Computed values

r2SCAN meta-GGA run on CoLiRbH₅ [Pmmm, no. 47] finished: net moment = 0.00 μB/atom
HSE06+D3 run on Cs₂NO₂Cl [Amm2, no. 38] finished: net moment = 0.00 μB/atom
r2SCAN meta-GGA run on V₂TiUO₁₀ [Fddd, no. 70] finished: net moment = 0.00 μB/atom
r²SCAN+rVV10 run on NaScO2 [C2/c] finished: net moment = 0.00 μB/atom
r²SCAN+rVV10 run on ZnSeO₃ [Pnma, no. 62] finished: net moment = 0.00 μB/atom
r²SCAN+rVV10 run on Al₂BaTeI₆ [P1̄, no. 2] finished: net moment = 0.00 μB/atom
r²SCAN+rVV10 run on GaAgCs₂F₆ [P3̄m1, no. 164] finished: net moment = 0.00 μB/atom
r2SCAN meta-GGA run on CoScC [P4₂/mmc, no. 131] finished: net moment = 0.00 μB/atom
r2SCAN meta-GGA run on Pb₈In₄Hg₄La [I4/m, no. 87] finished: net moment = 0.00 μB/atom
vdW-DF3-opt2 run on NbInTe₂ [P6̄m2, no. 187] finished: net moment = 0.00 μB/atom
r2SCAN meta-GGA run on rock-salt CrS finished: net moment = 0.00 μB/atom
r2SCAN meta-GGA run on In₂Pd₃Sr [P6mm, no. 183] finished: net moment = 0.00 μB/atom